Computed values

Compound & Space group & Theory & Volume [A^3/atom] \\
\hline
ScCoPtIn & F-43m, #216 & DFT-r2SCAN & 16.6 \\